DFT results

| compound | space group | case | functional | ⁷Li Fermi contact coupling A_iso [MHz] | axial component b of the ⁷Li hyperfine tensor (A∥ = A_iso + 2b) [MHz] | ⁷Li quadrupole coupling constant (QCC) [MHz] | site spin magnetisation (Voronoi-cell integration) [electrons] |
|---|---|---|---|---|---|---|---|
| beta-Ga2O3 | C2/m | Zn on Ga's site next to interstitial Li, charge +2, spin 1, on the Ga site with 4 O at a mean 1.84 Å, about Cs symmetry, nucleus: Li with 4 O at 1.87 to 1.97 Å, 1 Zn at 2.50 Å and 1 Ga at 2.51 Å, part of the defect, 1.89 Å from the atom with the most spin | r2SCAN on HSE06 geometries | -1.91 | 2.01 | 0.17 | 0.003 |